Simulation summary

| crystal | system | method | remark | result |
|---|---|---|---|---|
| substrate-free ZrO2 film 3 cation layers thick, cut parallel to the (101) plane of the non-polar Pbcn crystal | bare slab, Miller indices for a 5.0 × 5.6 × 5.2 Å cell | r2SCAN+rVV10 | not checked against measurements; the Pbcn crystal isn't quite a minimum; the film left that phase as it relaxed, and what it became depends on the search | mean cation–anion bond length in cation layer 1 (numbered from the higher-vacuum-level side) 2.004 Å; mean cation–anion bond length in cation layer 2 (numbered from the higher-vacuum-level side) 2.102 Å; mean cation–anion bond length in cation layer 3 (numbered from the higher-vacuum-level side) 2.117 Å |
| substrate-free HfO2 film 3 cation layers thick, cut parallel to the (101) plane of the tetragonal P42/nmc crystal | indexed to lattice parameters 3.6, 3.6 and 5.2 Å, clean slab with relaxed in-plane lattice vectors, areas of the bulk-truncated slab | r2SCAN+rVV10 | not checked against measurements; the film left that phase as it relaxed, and what it became depends on the search | layer-averaged bond length for cation layer 1 (layer 1 outermost, both faces averaged) 2.155 Å; layer-averaged bond length for cation layer 2 (layer 1 outermost, both faces averaged) 2.154 Å |